LaAl4Si3 (space group P-1)
functional: r²SCAN
net magnetic moment: 0.00 μB/atom

LiIn$_2$Si$_2$N$_5$ (space group P2$_1$, monoclinic)
functional: r²SCAN
net magnetic moment: 0.00 μB/atom

FeZrF$_7$ (space group P2$_1$/c, monoclinic)
functional: r2SCAN+U+rVV10
net magnetic moment: 0.00 μB/atom

IrSe2 (space group P-3m1)
functional: r²SCAN
net magnetic moment: 0.00 μB/atom

Ti$_2$CuSn (space group P4/mmm, tetragonal)
functional: r²SCAN
net magnetic moment: 0.00 μB/atom

Y$_3$CuAs$_2$O$_2$ (space group Cmmm, orthorhombic)
functional: r2SCAN+rVV10
net magnetic moment: 0.00 μB/atom

Li$_7$NiPd$_{12}$B$_4$ (space group R3, rhombohedral)
functional: r²SCAN
remark: the magnetic order is undecided
net magnetic moment: 0.00 μB/atom

BiPtRh2O6 (space group Cmmm)
functional: r²SCAN
net magnetic moment: 0.00 μB/atom

Sr$_3$BiN (space group Pm$\bar{3}$m, cubic)
functional: r²SCAN
net magnetic moment: 0.00 μB/atom

alpha-Fe2O3 (space group R-3c)
functional: r²SCAN
net magnetic moment: 0.00 μB/atom
expt.: saturation moment per atom 0.002 μB (α (hematite), in a saturating field, along perpendicular to [111], weak ferromagnetic moment of canted antiferromagnet)

Zn$_2$OS (space group P3, trigonal)
functional: r2SCAN+rVV10
net magnetic moment: 0.00 μB/atom

HfNbSi$_2$ (space group P2$_1$/c, monoclinic)
functional: r²SCAN
net magnetic moment: 0.00 μB/atom

ZrV$_2$O$_5$ (space group Cc, monoclinic)
functional: r2SCAN+U
net magnetic moment: 0.00 μB/atom

Mg3O2(SeO3) (space group P21/c)
functional: r2SCAN+rVV10
net magnetic moment: 0.00 μB/atom

CuPtS$_2$ (space group P2$_1$, monoclinic)
functional: r2SCAN+rVV10
net magnetic moment: 0.00 μB/atom

SrMn$_2$Co$_2$Ga$_2$Ge$_2$ (space group P4mm, tetragonal)
functional: r²SCAN
net magnetic moment: 0.00 μB/atom

LuOsPd (space group Imma, orthorhombic)
functional: r²SCAN
net magnetic moment: 0.00 μB/atom

Ba$_3$FeWN$_5$ (space group Pnnm, orthorhombic)
functional: r²SCAN
net magnetic moment: 0.00 μB/atom

Ag$_2$InGe (space group Pmma, orthorhombic)
functional: r²SCAN
net magnetic moment: 0.00 μB/atom

Mg4In2O6(O2) (space group P-1)
functional: r²SCAN
net magnetic moment: 0.00 μB/atom

AlSiO$_2$(BO$_3$) (space group Pca2$_1$, orthorhombic)
functional: r2SCAN+rVV10
net magnetic moment: 0.00 μB/atom

Ti$_2$GeO$_6$ (space group P4$_2$/mnm, tetragonal)
functional: HSE
net magnetic moment: 0.00 μB/atom

GaSnO$_2$ (space group P2$_1$/c, monoclinic)
functional: r2SCAN+rVV10
net magnetic moment: 0.00 μB/atom

YInW$_2$N$_6$ (space group Pbca, orthorhombic)
functional: r2SCAN+rVV10
net magnetic moment: 0.00 μB/atom